Q: What does r2SCAN give for WVO4 (P-421m)?
A: The density of states within about 0.4 eV of the Fermi level is 0.390 states/eV per atom.

Task: estimate the PBEsol result for MgHgZnS3(010) surface (No. 44) (8.0 Å film).
Answer: electron affinity 4.25 eV

Q: What does HSE06 give for a neutral Ta-on-Ti antisite in Ti2TaMo2 (R-3m) (35-atom cell)?
A: The density of states within about 0.4 eV of the Fermi level is 0.794 states/eV per atom.

Q: What does PBEsol+DMFT give for Nb2CoNi3 (P63/mmc)?
A: The calculated band gap is 0.00 eV.